Simulation summary

Compound	Symmetry	Method	Remark	CBM effective mass [m_0]
CaLa2O4	Fd-3m	r²SCAN+D3(BJ)	-	0.89
Al3BP3As	Pmm2	r²SCAN	doubtful	0.32
Cs2Sn2Br5Cl	Pmc21	r²SCAN	-	0.65
FeK2GeTe4	I-42m	HSE	doubtful: the cell isn't fully relaxed	0.47
PbAuAsO4	P-1	HSE	-	0.65
V2Ca2O7	C2/m	r²SCAN-L	doubtful	2.15
ScYSe2O6F2	Pm	r²SCAN+D3(BJ)-ATM	doubtful	2.11
Be2CdZnS4	P3m1	r²SCAN	-	0.34
ZnMnP2O7	C2	GGA-PBEsol	-	0.87
CsIBr2	P63/mmc	r²SCAN	-	1.20
HfSc2MgO6	R-3	WC	-	2.59
Bi3SbO2S4	Cm	r²SCAN+D3(BJ)-ATM	-	0.43
AgMgCsSe2	Cmme	GGA-PBEsol	doubtful	0.39
Cu2MgSiTe3Se	Cm	DFT-LDA	doubtful	0.10
InNaRb2Br4	P2/m	GGA-PBEsol	-	0.56
PbTl2I4	C2/m	r²SCAN	-	0.27